Ga3Sc5 (C2/m, #12) | HSE06 | N(E) within ~0.4 eV of EF 0.552 states/eV per atom
SrIn5 (F-43m) | r²SCAN | N(E) within ~0.4 eV of EF 0.524 states/eV per atom
Zr12C6AsP2Se3 (P-62m, #189) | r2SCAN+SOC | N(E) within ~0.4 eV of EF 0.344 states/eV per atom | energy relative to the composition-weighted average of Zr4C2PSe and Zr4C2AsSe in their P-6m2 forms 1.979 meV/atom
Ge2Si5C5 (P3m1, #156), gallium incorporated on the silicon sublattice (site 3 of 5), 1 out of 20 | HISS | N(E) within ~0.4 eV of EF 0.079 states/eV per atom
AlCo2Mn (Fm-3m, #225), iron incorporated on the manganese sublattice, 1 out of 8 | PBEsol | N(E) within ~0.4 eV of EF 0.616 states/eV per atom | near-EF spin polarization 65.44 % | total spin moment per cell 33.05 μB | largest atomic spin magnetic moment 2.649 μB
ZrTi3Pt4Si4 (Pm) | HSE06 | N(E) within ~0.4 eV of EF 0.202 states/eV per atom
CoFe2Mn2 (I4/mmm, #139), magnesium incorporated on the manganese sublattice, 1 out of 10 | r²SCAN (remark: doubtful) | N(E) within ~0.4 eV of EF 0.506 states/eV per atom | near-EF spin polarization 17.21 % | total spin moment per cell 50.83 μB | largest atomic spin magnetic moment 3.357 μB
Hf6Ta4Ga5Ge (C2/m), close pair | PBEsol | N(E) within ~0.4 eV of EF 0.462 states/eV per atom | pair interaction energy (negative = attractive) 0.028 eV
PtCaGe (Imm2, #44), nickel incorporated on the platinum sublattice, 1 out of 8 | HISS | N(E) within ~0.4 eV of EF 0.292 states/eV per atom
ZnCu6O8 (Fm-3m, #225), manganese incorporated on the zinc sublattice, 1 out of 4 | r2SCAN+rVV10 (remark: doubtful: the cells may be in different spin or electronic states, so their differences needn't come from the stated change) | N(E) within ~0.4 eV of EF 0.348 states/eV per atom
YbCsS2 (P6_3/mmc, #194), phosphorus incorporated on the sulfur sublattice, 1 out of 16 | PBEsol | N(E) within ~0.4 eV of EF 3.012 states/eV per atom
AuSrSi (P-6m2, #187), tin incorporated on the silicon sublattice, 1 out of 8 | PBEsol+SOC | N(E) within ~0.4 eV of EF 0.524 states/eV per atom